DFT results

| Formula | Space group | Case | Method | Result |
|---|---|---|---|---|
| BaMgAu | P4/nmm | (101) surface, 15.9 Å film | GGA-PBEsol | density of states within about 0.2 eV of the Fermi level 0.734 states/eV per atom |
| Cd5Hg2ZnS8 | Cm | neutral vacancy on the Cd sublattice (V(Cd)) (site 3 of 5), periodic cell with 48 atoms | r²SCAN | mean outward shift of the defect site's first shell of neighbours -0.166 Å; largest shift of a host atom 0.182 Å |
| SnGe11 | C222 | neutral vacancy on the Ge sublattice (V(Ge)) (site 4 of 5), periodic cell with 24 atoms | HSE | density of states within about 0.4 eV of the Fermi level 0.195 states/eV per atom |
| Cu2ZnI4 | I-42m | (101) facet, film thickness 10.6 Å | r²SCAN | surface energy 0.1 J/m² |